Calculated properties

Task: estimate the r²SCAN result for Mn2Al5 (P63/mmc).
Answer: largest atomic moment 2.51 μB, magnetisation 0.00 T, size of the spin polarisation at Fermi level 0.00 % and lead of parallel spins over the best other order -34 meV per magnetic atom

Q: What does r2SCAN+rVV10 give for Mo<sub>2</sub>OBr<sub>2</sub>Cl<sub>4</sub> (P-1, triclinic)?
A: The volume is 23.2 Å³ per atom.

Q: What does PBEsol give for LaFeCoP<sub>2</sub> (I-4m2, tetragonal)?
A: The volume is 15.3 Å³ per atom.

Task: estimate the r2SCAN+rVV10 result for Tl<sub>2</sub>TeO<sub>6</sub> (P321, trigonal).
Answer: net magnetic moment 0.00 μB per atom